DFT results

InGaZnO4 in the amorphous state, O atom (bonded to 1 In, 1 Ga and 1 Zn; 2.59 Å from the defect) at an O vacancy holding one H (charge +1; as H on metal; the missing O was bonded to 2 Ga and 1 Zn; nearest metals Ga at 1.8 Å, Zn at 2.0 Å, Ga at 2.8 Å, In at 2.9 Å and In at 3.4 Å) by DFT (r2SCAN) (remark: not checked against measurements; a learned potential made the glass; includes a lasting rearrangement of the glass; without the cell's charged background, about 0.2 eV higher per unit of positive charge; with the core hole its sign may differ) → O 1s XPS binding energy shift (initial-state approximation) referenced to the mean of all O sites in the defect-free film 0.17 eV, O 1s BE shift (initial state only, same atom, defective minus pristine) 0.06 eV